| Formula | Symmetry | Case | experiment | Functional | Remark | Surface energy [J/m²] |
|---|---|---|---|---|---|---|
| B₂Te₅(100) surface | I4/m, No. 87 | thickness t = 3.8 Å | - | r2SCAN | doubtful: the cell's symmetry or starting geometry may have kept it from a lower structure | 0.35 |
| Pt2Mo-type VNi₂(010) surface | - | thickness t = 8.8 Å | - | SevenNet-l3i5 (machine-learned potential) | - | 2.43 |
| zinc-blende GaAs | F-43m | (110) surface, 12.1 Å film | surface energy = 0.76 J/m² ((110) face, fracture surface energy) | WC | - | 0.71 |
| WSiGe(0001) surface | P3₂12, No. 153 | thickness t = 11.1 Å | - | LDA | doubtful: it includes the strain energy of another functional's geometry | 1.83 |